Calculated properties

PBEsol gives tetragonal barium metatitanate (P4mm) (biaxially strained by +3% in the (100) plane, cell otherwise fixed) (remark: doubtful) a hole effective mass mh* harmonically averaged over directions of 1.238 m0 and a strain-induced change in total energy of 18.97 meV/atom. PBEsol+U gives KLaTi2O6 (Amm2) (remark: doubtful) a hole effective mass mh* harmonically averaged over directions of 1.237 m0. PW91 predicts that Zn6S3SeTe2 (P3m1) has a hole effective mass mh* harmonically averaged over directions of 0.290 m0. PBEsol predicts that InAlAsP (Pmm2) has a hole effective mass mh* harmonically averaged over directions of 0.179 m0. GLLB-SC predicts that MgCd2HgSe4 (Pmm2) (+1.5% [010] uniaxial strain) has a hole effective mass mh* harmonically averaged over directions of 0.297 m0. PBEsol gives Pb2SbNbO6 (Amm2) (+0.8% equibiaxial strain in (001)) a hole effective mass mh* harmonically averaged over directions of 0.940 m0, a strain-induced change in total energy of 1.134 meV/atom and an average in-plane stress (tensile positive) of 1.741 GPa. mBJ gives Ge2ZrSnO6 (Fm-3m) (remark: doubtful) a hole effective mass mh* harmonically averaged over directions of 1.582 m0. LDA gives Pb2PTaO6 (Amm2) a hole effective mass mh* harmonically averaged over directions of 0.789 m0. PBE predicts that NaAlTe2 (I4/mcm) (remark: doubtful) has a hole effective mass mh* harmonically averaged over directions of 0.728 m0. MS2 gives KLiH2Te2 (Pm) (+1.6% [001] uniaxial strain) a hole effective mass mh* harmonically averaged over directions of 0.913 m0. LAK gives In2GaSb3 (Cm) (remark: doubtful: the gap is so narrow that the bands may be inverted) a hole effective mass mh* harmonically averaged over directions of 0.056 m0. WC gives 2H-SiC (P63mc) (-0.5% uniaxial strain along [0001]) a hole effective mass mh* harmonically averaged over directions of 0.788 m0, a strain-induced change in total energy of 0.454 meV/atom and a uniaxial stress σ (positive in tension) of -2.692 GPa. In the lab, unstrained SiC (4H, P63mc) shows a hole mass of 1 m_e (density-of-states). PBE gives AlGa2PAs2 (Imm2) a hole effective mass mh* harmonically averaged over directions of 0.156 m0, a Voigt–Reuss–Hill shear modulus of 43.31 GPa, a polycrystalline Young's modulus (Hill) of 107.3 GPa, a VRH Poisson's ratio of 0.238 and a Vickers hardness HV from an empirical formula of 6.540 GPa. r2SCAN predicts that PbMg3S4 (R3m) (at a pressure of 4 GPa) (remark: doubtful) has a hole effective mass mh* harmonically averaged over directions of 2.049 m0. PBEsol gives YGaAlN3 (Imm2) a hole effective mass mh* harmonically averaged over directions of 0.436 m0. PBE+D3(BJ) predicts that InGaZnO4 (R3m) (-0.75% biaxial strain in the (0001) plane) has a hole effective mass mh* harmonically averaged over directions of 0.981 m0, a strain-induced change in total energy of 1.119 meV/atom and an average in-plane stress (tensile positive) of -1.999 GPa. PBE+D3(BJ) predicts that CSi2O6 (C2) has a hole effective mass mh* harmonically averaged over directions of 2.748 m0. LAK gives Sr2CaTi3O9 (P4/mmm) (at 1.5 GPa) (remark: doubtful) a hole effective mass mh* harmonically averaged over directions of 1.162 m0. PBEsol gives GaBP2 (P3m1) (+1.6% equibiaxial strain in (0001)) a hole effective mass mh* harmonically averaged over directions of 0.316 m0, a strain-induced change in total energy of 6.142 meV/atom and an average in-plane stress (tensile positive) of 3.891 GPa. PBEsol predicts that cubic strontium titanium trioxide (Pm-3m) (at a pressure of 2 GPa) (remark: doubtful) has a hole effective mass mh* harmonically averaged over directions of 1.106 m0. MS2 gives a 2D form of tungsten(IV) telluride a hole effective mass mh* harmonically averaged over directions of 0.407 m0 and an in-plane ⟨Y2D⟩ of 97.91 N/m. PBEsol predicts that GaScN2 (Cm) has a hole effective mass mh* harmonically averaged over directions of 1.902 m0. PBEsol predicts that MgZnSi2As4 (I-4) has a hole effective mass mh* harmonically averaged over directions of 0.179 m0. optB88-vdW predicts that Zr2N2ClBr (Pmm2) (remark: doubtful) has a hole effective mass mh* harmonically averaged over directions of 0.718 m0. PBEsol+D3(BJ) predicts that ordered In0.5Ga0.5Se (P3m1) (+1.5% [11-20] uniaxial strain) (remark: doubtful: the gap is so narrow that the bands may be inverted) has a hole effective mass mh* harmonically averaged over directions of 0.075 m0. r2SCAN gives gamma-trisilicon tetranitride (Fd-3m) (biaxially strained by +1.6% in the (110) plane, cell otherwise fixed) (remark: doubtful) a hole effective mass mh* harmonically averaged over directions of 0.744 m0. PBE+D3(BJ) gives InAlS3 (Cm) a hole effective mass mh* harmonically averaged over directions of 0.766 m0. PBEsol+U gives wolframite-type nickel tungsten oxide (-1.5% [001] uniaxial strain) (remark: doubtful) a hole effective mass mh* harmonically averaged over directions of 1.595 m0. GFN1-xTB (tight binding) predicts that h-boron nitride (-2% [11-20] uniaxial strain) (remark: doubtful) has a hole effective mass mh* harmonically averaged over directions of 1.236 m0. PBE predicts that Al2B3N4P (Imm2) (remark: doubtful) has a hole effective mass mh* harmonically averaged over directions of 0.416 m0. LDA gives calcium nitride fluoride (P-3m1) (remark: doubtful) a hole effective mass mh* harmonically averaged over directions of 4.044 m0. r2SCAN predicts that Lu4GaNbO10 (Cc) has a hole effective mass mh* harmonically averaged over directions of 6.009 m0.